Computed values

a single Al adatom on Si(100)-(2×1), with one H on each dimer atom was studied in transition-state theory on HSE06//r2SCAN+rVV10 with r2SCAN+rVV10's prefactor (remark: the same calculation in r2SCAN+rVV10 missed its lab check on barriers; may depend on the cell and k-mesh), where its hopping rate per path in the easiest direction at 25 °C equals 5.3e+10 s⁻¹ and its hopping rate per path in the easiest direction at 100 °C equals 1.2e+11 s⁻¹.

Within harmonic transition-state theory on RPBE//rev-vdW-DF2, the reaction CH3NCH* → CH3NC* + H* on Al/Ir-terminated IrAl(110) is found to have a base-10 logarithm of the forward reaction rate constant in s⁻¹ at 200 °C of 2.3, a base-10 logarithm of the forward reaction rate constant in s⁻¹ at 300 °C of 4.2, a base-10 logarithm of the forward reaction rate constant in s⁻¹ at 400 °C of 5.6 and a log10(k_rev/s⁻¹) at 300 °C, per site at unit coverages of -3.7.

Within r²SCAN, polar orthorhombic ZrO2 doped with 6.25% Y (cation-site basis) with both compensating (1.56%) and uncompensated (1.56%) vacancies on the O sites (all stresses relaxed to zero, one SQS model Zr30Y2O62, homogeneous (not domain-wall) switching with polar and spacer layers swapped) (remark: the same calculation in r2SCAN+rVV10 missed its lab check; real films switch at far lower fields) is found to have an Ec (intrinsic, max. path slope, forward) of 7.1 MV/cm and a backward intrinsic coercive field (maximum-slope estimate from the switching path) of 6.9 MV/cm.

A freestanding 0.68 nm (110) film of iridium (Fm-3m) (5-atomic-layer slab, ordered H adsorption on the top side at a coverage of 9.5 × 10¹⁴ atoms/cm², conduction along [1-10] at 300 K) was studied in r²SCAN (remark: not checked against measurements; magnetic here, unlike the bulk, perhaps spuriously; functionals differ widely on its moments), where its ballistic conductance per unit width for a Fermi level shift of -0.2 eV equals 12.6 G₀/nm, its ballistic conductance per unit width for a Fermi level shift of -0.1 eV equals 13.1 G₀/nm, its ballistic conductance per unit width for a Fermi level shift of +0.1 eV equals 14.2 G₀/nm and its ballistic conductance per unit width for a Fermi level shift of +0.2 eV equals 14.4 G₀/nm.

vacancy-compensated Yb-doped Pca2₁ Hf0.5Zr0.5O2, Yb on 12.5% of cation sites and vacancies on 3.12% of O sites (all stresses relaxed to zero, one SQS model Hf14Zr14Yb4O62, homogeneous (not domain-wall) switching with polar and spacer layers swapped) was studied in r2SCAN+rVV10 (remark: this method missed its lab check; real films switch at far lower fields), where its Ec (intrinsic, max. path slope, forward) equals 6.3 MV/cm and its backward intrinsic coercive field (maximum-slope estimate from the switching path) equals 2.8 MV/cm.

Within rev-vdW-DF2 with spin-orbit coupling, a parallel bilayer of ZrS2 on GaSe in AbbA CaB stacking (sites lettered from the bottom, anions in capitals, strained to a common lattice) (remark: not checked against measurements) is found to have an E_VBM − E_vac (top-side vacuum, k at 0.14 of Γ→K) of -5.951 eV, a layer 1 character of the valence-band maximum (bottom layer = 1) of 89 %, a layer 2 character of the valence-band maximum (bottom layer = 1) of 11 %, a vacuum-aligned CBM at M (top-side vacuum reference) of -5.421 eV, a layer-resolved CBM weight (layer 1, numbered bottom to top) of 1 % and a layer-resolved CBM weight (layer 2, numbered bottom to top) of 99 %.

a w-Al0.67Sc0.33N(0001) capacitor (Al(111) electrodes, shorted, V = 0) (8 cation planes thick, ordered alloy with zigzag chains of the rarer cation, fcc Al strained to fit the film, abrupt single-domain model, with 2/3 N added for each outermost cation at its top interface, polarized toward the top interface) was studied in r2SCAN+rVV10 (remark: not checked against measurements; an electrode reconstructed; an electrode reconstructed in the reference capacitor; includes any change in the interface's reconstruction), where its uncorrected E_form relative to the stoichiometric interface, with the nitrogen chemical potential set by N2 at 0 K equals -2.84 eV per N added.

A Ru atom (bonded to 10 C) of intact adsorbed (2,4-dimethylpentadienyl)(ethylcyclopentadienyl)ruthenium on hydroxylated (-111) face of monoclinic-phase HfO2 bearing 2.3 terminal and 2.3 bridging OH groups per square nanometer (at a coverage of 0.76/nm²) was studied in PBEsol ΔSCF on r2SCAN+rVV10 geometries (remark: its lab check passed, but had no case like this; its calibration, in a metal, may not carry over; less sure for a transition metal in a compound), where its Ru 3d5/2 core ionization energy (relative to the vacuum level of the surface with no adsorbate, calibrated using one experimental peak) equals 285.49 eV.

Within GGA-PBEsol, Zr-substituted HfO2 (monoclinic, P21/c) with a Zr cation fraction of 25% (σ = 0, single SQS configuration, Hf24Zr8O64) (remark: not checked against measurements) is found to have an average high-frequency dielectric constant ε∞ of 5.04.

One NH3 molecule in amorphous SiO2 of ordinary density, built by bond switching was studied in transition-state theory on r2SCAN on r2SCAN+rVV10 geometries (remark: not checked against measurements; the glass is a bond-switching model; uncertain by an order of magnitude or more; a real film may be far more permeable; in some cells a lower path may be missing), where its log10 permeability in mol/(m s Pa) at 200 °C (dilute-gas limit, median of 5 cells) equals -23.5, its log10 permeability in mol/(m s Pa) at 400 °C (dilute-gas limit, median of 5 cells) equals -21.1 and its log10 permeability in mol/(m s Pa) at 900 °C (dilute-gas limit, median of 5 cells) equals -18.7.

Within transition-state theory on rev-vdW-DF2//r2SCAN+rVV10, the reaction HfCl4 → HfCl3* + Cl* at a full inhibitor layer of 1,3-dimethylimidazol-2-ylidene (bound by IMe → C5H7N2* + ½ H2; 3.8 per nm²) on bare Ru(0001) slab (at a gas pressure of 10 Pa, in a 1.57 nm² simulation cell) (remark: not checked against measurements; an unconfirmed saddle; with estimated vibrations) is found to have an Arrhenius Ea of the reaction from the adsorbed state at 250 °C of 1.98 eV, a log10 of the first-order rate constant for reaction of the adsorbed species, in s⁻¹, at 250 °C of -7.1, a log10(k_−1/s⁻¹) for the reverse step at 250 °C of 6.5 and a log10 of forward reaction events per site per second at 250 °C, disregarding the reverse reaction of -16.1.

Within RPBE//rev-vdW-DF2, the AlH(CH3)2Cl + RhCl2 → Al(CH3)2Cl + RhHCl2 reaction with all species adsorbed on Al/Rh-terminated RhAl(110) (remark: a bond is so stretched that an adsorbate may be little more than its pieces; close to its periodic image, so may depend on the cell's size; only an estimate, as no saddle converged; further bonds break past the saddle) is found to have an Ea relative to separately adsorbed reactants of 0.97 eV.

An O atom (bonded to H, and to 3 Mo of the surface) of intact adsorbed OH on Mo(110) (clean surface) (at a coverage of 0.89/nm²) was studied in r2SCAN ΔSCF on r2SCAN+rVV10 geometries, where its O 1s binding energy (referenced to the Fermi level, calibrated to one measured line) equals 532.40 eV.

MoO2Cl2 adsorbed on bare W(110) slab (at a gas pressure of 10 Pa, in a 1.13 nm² simulation cell) was studied in transition-state theory on optB88-vdW//r2SCAN+rVV10 (remark: not checked against measurements; the adsorbed molecule has a nearly broken bond), where its log10(equilibrium coverage) of the molecularly adsorbed species at 250 °C, as a fraction of sites and with reactions neglected equals 0.0.

Within r2SCAN+rVV10, InCl3 adsorbed on the clean Co(0001) surface (coverage 1.19 × 10¹⁴ cm⁻², molecular state) (remark: at best metastable, as a reacted form is lower in r2SCAN+rVV10) is found to have a total Bader charge summed over the adsorbate atoms, net of nuclear charge of -0.62 e, a ΔΦ_ads of 0.17 eV and a size of the Hirshfeld-partitioned spin moment on the adsorbed species of 0.05 μ_B.

Within r²SCAN, an O atom (bonded to 1 In and 3 Zn; 3.27 Å from the defect) at interstitial H (charge +1; as a hydroxyl; nearest metals Zn at 2.4 Å, Zn at 2.4 Å, In at 2.5 Å, Zn at 2.8 Å and In at 2.9 Å) in amorphous In-Ga-Zn oxide (In:Ga:Zn = 5:1:6) (remark: such values missed their lab check; a learned potential made the glass) is found to have a ¹⁷O C_Q of -2.73 MHz and a quadrupole asymmetry parameter η of 0.76.